F-doped amorphous In-Zn-O (one F_O, In:Zn = 1:2), O site, pre-defect bonds 1.96/2.03 Å to Zn and 2.06/2.46 Å to In, EF = EC, vs. ½F₂ and ½O₂; HSE06 (remark: a learned potential made the glass; not checked against measurements; one site in one model); energy required to form the defect in charge state +1: -1.53 eV; energy required to form the defect in charge state -1: -0.03 eV
oxygen vacancy near the a-Al₂O₃/a-In₃GaZn₂O₈ interface, interface 1, depth 2.6 Å into a-In₃GaZn₂O₈, CN(In) = 3, CN(Zn) = 1, Fermi energy at the a-In₃GaZn₂O₈ VBM, molecular O₂ as reference; r2SCAN (remark: one site in one model; not converged with the cell's size; not checked against measurements); formation energy of the +1 charge state: 2.43 eV
interstitial O in amorphous InGaZnO4 (cooled at 270 K/ps), at a site where it rests at charge 0 as a peroxide ion, with O bonded to In at 2.17 Å, In at 2.23 Å, In at 2.24 Å, and O bonded to Ga at 1.90 Å, In at 2.25 Å, Fermi level at the conduction band minimum, against ½O2; HSE06 (relaxed in HSE06) (remark: a learned potential made the glass; not checked against measurements, and a related check on crystals missed; one site in one model); energy required to form the defect in charge state 0: 0.95 eV; energy required to form the defect in charge state -2: -1.24 eV
CH₃CHCHC* on Rh(111); r2SCAN+rVV10//rev-vdW-DF2 (remark: the same calculation in rev-vdW-DF2 missed its lab check; the slab's lower magnetic state isn't used); formation energy with CH₄(g) and H₂(g) as reference states: 3.29 eV
Ru(tmm)(CO) adsorbed on Ru(10-15), tmm: trimethylenemethane; RPBE//rev-vdW-DF2 (remark: the same calculation in rev-vdW-DF2 missed its lab check); formation energy w.r.t. Ru(s) + CH₄(g) + H₂O(g) + H₂(g): 4.82 eV
CCHCHCHC/Mo₃Si(110) (Si-terminated); r2SCAN+rVV10//rev-vdW-DF2 (remark: the same calculation in rev-vdW-DF2 missed its lab check); formation energy with CH₄(g) and H₂(g) as reference states: 6.95 eV
NBN* on Mo(110); optB88-vdW//rev-vdW-DF2 (remark: the same calculation in rev-vdW-DF2 missed its lab check); E_form (ref. NH₃(g), BH₃(g), H₂(g)): -3.10 eV
SiClN(C(CH₃)(NCH₃))(CH₃) adsorbed on Si-terminated NiSi₂(111); r2SCAN+rVV10//rev-vdW-DF2 (remark: the same calculation in rev-vdW-DF2 missed its lab check); formation energy w.r.t. CH₄(g), NH₃(g), SiH₄(g), HCl(g) and H₂(g): 2.42 eV
SiH2Br adsorbed on Si-terminated tetragonal WSi2(112); r2SCAN+rVV10//rev-vdW-DF2 (remark: the same calculation in rev-vdW-DF2 missed its lab check); E_form (ref. SiH₄(g), HBr(g), H₂(g)): -1.85 eV
TaHI4 adsorbed on Al-terminated Al3Ta(110); r2SCAN+rVV10//rev-vdW-DF2 (remark: the same calculation in rev-vdW-DF2 missed its lab check); ΔEf (vs. Ta(s), HI(g), H₂(g)): -6.01 eV
OC(O)CC(O)CFO* on Cu(111); RPBE//rev-vdW-DF2 (remark: the same calculation in rev-vdW-DF2 missed its lab check; some starts fell apart, so it may be short-lived); formation energy with H₂O(g), CH₄(g), HF(g) and H₂(g) as reference species: 10.32 eV
molecule of O₂ occupying an interstice of the amorphous Ga₂O₃ network, EF = E_CBM, with respect to O₂(g), site bordering a void, geometry at charge 0: spin-triplet O₂, both O atoms without metal bonds; r2SCAN (remark: a learned potential made the glass; not checked against measurements, and a related check on crystals missed; without dispersion; one site in one model); energy required to form the defect in charge state 0: 0.48 eV; energy required to form the defect in charge state -1: -0.70 eV; energy required to form the defect in charge state -2: -1.54 eV
SiClN(CH₃)₂ on a tetragonal MoSi₂(110) surface terminated by both Mo and Si atoms; RPBE//rev-vdW-DF2 (remark: the same calculation in rev-vdW-DF2 missed its lab check); formation energy w.r.t. CH₄(g), NH₃(g), SiH₄(g), HCl(g) and H₂(g): 0.85 eV
COOH adsorbate on the Co/Si-terminated CoSi₂(110) facet; rev-vdW-DF2 (remark: this method missed its lab check); E_form (ref. H₂O(g), CH₄(g), H₂(g)): 1.12 eV
COOH(ads) on F-precovered Ir(111) with an F areal density of 11.6 × 10^14 cm⁻², A = 1.03 nm²; rev-vdW-DF2 (remark: this method missed its lab check on clean surfaces); E_form (ref. H₂O(g), CH₄(g), H₂(g)): 0.44 eV; adsorption energy penalty vs. the clean surface (positive = weaker binding): -0.58 eV
CH₃NCHCH adsorbate on the Co/Si-terminated CoSi(100) facet; RPBE//rev-vdW-DF2 (remark: the same calculation in rev-vdW-DF2 missed its lab check); E_form (ref. CH₄(g), NH₃(g), H₂(g)): 4.07 eV
SiHCH₃ adsorbed on Ni-terminated δ-Ni₂Si(100) (axes b < a < c); optB88-vdW//rev-vdW-DF2 (remark: the same calculation in rev-vdW-DF2 missed its lab check); E_form (ref. CH₄(g), SiH₄(g), H₂(g)): -0.92 eV
AlClF/Al₃Ti(110) (Al-terminated); rev-vdW-DF2 (remark: this method missed its lab check); formation energy w.r.t. Al(s) + HCl(g) + HF(g) + H₂(g): -3.67 eV
CH3CHCH3 adsorbed on N/Ti-terminated TiN(100); RPBE//rev-vdW-DF2 (remark: the same calculation in rev-vdW-DF2 missed its lab check); formation energy with CH₄(g) and H₂(g) as reference states: 2.83 eV
F occupying the oxygen site in amorphous 1:4:1 In-Ga-Zn oxide, O site, pre-defect bonds to Ga of 1.83/1.87/1.97 Å, EF = EC, vs. ½F₂ and ½O₂; HSE06 (relaxed in HSE06) (remark: a learned potential made the glass; not checked against measurements; one site in one model); energy required to form the defect in charge state +1: -0.02 eV